First-principles data

Q: What does RPBE//rev-vdW-DF2 give for fluorine-assisted abstraction NH3* + F* → NH2* + HF* on Ir(211) precovered with 12.8 F per nm² (A = 1.09 nm²) (remark: it binds differently on the clean surface)?
A: The ΔΔE_TS (covered − clean, each vs. gas phase) is 1.01 eV.

Q: What does RPBE//rev-vdW-DF2 give for boron-assisted abstraction MoCl4* + B* → MoCl3* + BCl* on Mo(321) precovered with 16.2 B per nm² (A = 1.11 nm²) (remark: the search may have missed a lower arrangement of the layer; only an estimate, as no saddle converged)?
A: The ΔΔE_TS (covered − clean, each vs. gas phase) is 1.75 eV.